When wurtzite GaP (P63mc) is calculated with r2SCAN meta-GGA, the rms displacement along one axis (P, 0 K) is 4.6 pm, the rms displacement along one axis (P, 300 K) is 7.8 pm, the rms displacement along one axis (Ga, 0 K) is 4.1 pm and the rms displacement along one axis (Ga, 300 K) is 8.2 pm. We ran r2SCAN meta-GGA on wurtzite MgTe and found that its rms displacement along one axis (Mg, 0 K) is 6.4 pm, its rms displacement along one axis (Mg, 300 K) is 14.2 pm, its rms displacement along one axis (Te, 0 K) is 4.4 pm and its rms displacement along one axis (Te, 300 K) is 13.1 pm. When HgCd3Te4 (P-43m) is calculated with r2SCAN meta-GGA, the rms displacement along one axis (Cd, 0 K) is 4.9 pm, the rms displacement along one axis (Cd, 300 K) is 15.6 pm, the rms displacement along one axis (Te, 0 K) is 4.3 pm, the rms displacement along one axis (Te, 300 K) is 13.5 pm, the rms displacement along one axis (Hg, 0 K) is 4.7 pm and the rms displacement along one axis (Hg, 300 K) is 18.2 pm. When ordered MgSn<sub>0.5</sub>Si<sub>0.5</sub>P<sub>2</sub> (I-4, no. 82) is calculated with r2SCAN meta-GGA, the rms displacement along one axis (Mg, 0 K) is 6.0 pm, the rms displacement along one axis (Mg, 300 K) is 10.7 pm, the rms displacement along one axis (Si, 0 K) is 4.9 pm, the rms displacement along one axis (Si, 300 K) is 8.5 pm, the rms displacement along one axis (P, 0 K) is 5.1 pm and the rms displacement along one axis (P, 300 K) is 9.2 pm. We ran r2SCAN meta-GGA on O<sub>6</sub>Se<sub>2</sub>Sn (P2<sub>1</sub>/c, no. 14) and found that its rms displacement along one axis (O, 0 K) is 6.6 pm, its rms displacement along one axis (O, 300 K) is 13.5 pm, its rms displacement along one axis (Se, 0 K) is 4.0 pm, its rms displacement along one axis (Se, 300 K) is 9.7 pm, its rms displacement along one axis (Sn, 0 K) is 3.4 pm and its rms displacement along one axis (Sn, 300 K) is 9.0 pm. When delafossite CuO<sub>2</sub>Pr is calculated with r2SCAN meta-GGA, the rms displacement along one axis (O, 0 K) is 5.7 pm, the rms displacement along one axis (O, 300 K) is 9.9 pm, the rms displacement along one axis (Cu, 0 K) is 5.0 pm, the rms displacement along one axis (Cu, 300 K) is 11.8 pm, the rms displacement along one axis (Pr, 0 K) is 3.7 pm and the rms displacement along one axis (Pr, 300 K) is 10.2 pm. We ran r2SCAN meta-GGA on In4As3P (P-43m) and found that its rms displacement along one axis (P, 0 K) is 5.0 pm, its rms displacement along one axis (P, 300 K) is 9.8 pm, its rms displacement along one axis (As, 0 K) is 4.2 pm, its rms displacement along one axis (As, 300 K) is 10.0 pm, its rms displacement along one axis (In, 0 K) is 4.1 pm and its rms displacement along one axis (In, 300 K) is 10.8 pm. When ordered Mg<sub>0.5</sub>Zn<sub>0.5</sub>O (Pna2<sub>1</sub>, no. 33) is calculated with r2SCAN meta-GGA, the rms displacement along one axis (O, 0 K) is 5.4 pm, the rms displacement along one axis (O, 300 K) is 7.8 pm, the rms displacement along one axis (Mg, 0 K) is 5.0 pm, the rms displacement along one axis (Mg, 300 K) is 7.8 pm, the rms displacement along one axis (Zn, 0 K) is 4.2 pm and the rms displacement along one axis (Zn, 300 K) is 8.0 pm.